Simulation summary

monolayer boron phosphide on a polar monolayer of α-In2Se3-type Ga2Se3, 2×2 on √3×√3 cells, rotated by 30°, the polar layer strained to fit, as the polar layer's dipole switches from away from boron phosphide to toward it
functional: HSE06-D3(BJ) on r2SCAN+rVV10 geometries
remark: not checked against measurements
energy change ΔE: 1.01 meV/Å^2
change in the electrostatic potential step ΔV (vacuum above minus vacuum below): 2.662 V

2D heterojunction of monolayer PtSe2 and polar α-In2Se3-structured monolayer Ga2S3, (1×1)/(1×1) heterostructure, polar layer lattice-matched by strain, upon switching its polarization from away from to toward PtSe2
functional: optB86b-vdW
remark: not checked against measurements; sensitive to the choice of valence shells
energy change ΔE: 2.21 meV/Å^2

PtS2/α-In2Se3 heterostructure (monolayer on polar monolayer), 2×2/√3×√3 supercell rotated by 30°, polar layer strained to match, change as the dipole flips from pointing away from PtS2 to pointing toward it
functional: rev-vdW-DF2
remark: not checked against measurements; sensitive to the choice of valence shells
energy change ΔE: 0.91 meV/Å^2

2D heterojunction of monolayer GaSe and polar α-In2Se3-structured monolayer Ga2Se3, (1×1)/(1×1) heterostructure, polar layer lattice-matched by strain, upon switching its polarization from away from to toward GaSe
functional: optB86b-vdW
remark: not checked against measurements; sensitive to the choice of valence shells
energy change ΔE: 0.95 meV/Å^2

monolayer GaSe-type AlSe on a polar monolayer of CuInP2Se6, √3×√3 on 1×1 cells, rotated by 30°, the polar layer strained to fit, as the polar layer's dipole switches from away from GaSe-type AlSe to toward it
functional: optB86b-vdW
remark: not checked against measurements; sensitive to the choice of valence shells
energy change ΔE: -0.81 meV/Å^2

monolayer boron phosphide on a polar monolayer of α-In2Se3-type Ga2S3, 2×2 on √3×√3 cells, rotated by 30°, the polar layer strained to fit, as the polar layer's dipole switches from away from boron phosphide to toward it
functional: HSE06-D3(BJ) on r2SCAN+rVV10 geometries
remark: not checked against measurements
energy change ΔE: 0.75 meV/Å^2
change in the electrostatic potential step ΔV (vacuum above minus vacuum below): 3.026 V